We ran r2SCAN+rVV10 on a polar o-phase (Pca21) HfO2 (111) film with 2 layers of metal ions and vacuum on both sides (polar axis along c, 4 O per surface replaced by 2 F each, per 45 Å² cell) (remark: not checked against measurements; it may have no barrier to the lower form; only metastable) and found that its vacuum level of the positively polarized surface relative to the negatively polarized surface is -0.41 eV and its IE shift vs. bare film (from bulk Ev, avg. of both faces) is 2.70 eV.